DFT results

Q: What does HSE06 with spin–orbit coupling give for free holes in NbAu₃Te₂Se₂ [Cmm2, No. 35]?
A: The Seebeck coefficient at 900 K (doping 1e+18 per cm³) is 559 μV/K, the Seebeck coefficient at 900 K (doping 1e+19 per cm³) is 366 μV/K, the Seebeck coefficient at 900 K (doping 1e+20 per cm³) is 204 μV/K and the Seebeck coefficient at 900 K (doping 1e+21 per cm³) is 108 μV/K.